First-principles data

DFT-r2SCAN run on Hf2BiP (P63/mmc) finished: wavelength of the reflectance dip = 440 nm, dip reflectance = 42 %
DFT-r2SCAN run on Mg2 N6 Ta1 Zr3 (#12) finished: wavelength of the reflectance dip = 470 nm, dip reflectance = 11 %
DFT-r2SCAN run on Cu2 Pd2 Ta1 (#12) finished: wavelength of the reflectance dip = 410 nm, dip reflectance = 51 %
DFT-r2SCAN run on Ni1 P2 Pd1 Sr2 (#187) finished: wavelength of the reflectance dip = 540 nm, dip reflectance = 44 %
DFT-r2SCAN run on CrB-type vanadium monoboride finished: wavelength of the reflectance dip = 520 nm, dip reflectance = 46 %
DFT-r2SCAN run on In2 Rh3 Se2 (#166) finished: wavelength of the reflectance dip = 430 nm, dip reflectance = 38 %
DFT-r2SCAN run on Ir6Zn5Ge (Cmmm) finished: wavelength of the reflectance dip = 650 nm, dip reflectance = 40 %
DFT-r2SCAN run on Hf2 La1 N3 (#164) finished: wavelength of the reflectance dip = 450 nm, dip reflectance = 8 %
DFT-r2SCAN run on Au1 Pd1 S2 (#166) finished: wavelength of the reflectance dip = 560 nm, dip reflectance = 40 %
DFT-r2SCAN run on Mg3 Pd1 (#59) finished: wavelength of the reflectance dip = 400 nm, dip reflectance = 58 %
DFT-r2SCAN run on In1 Mg2 Sr1 (#129) finished: wavelength of the reflectance dip = 650 nm, dip reflectance = 64 %
r²SCAN+rVV10 run on Au2 Ge1 In1 Te4 (#82) finished: wavelength of the reflectance dip = 450 nm, dip reflectance = 35 %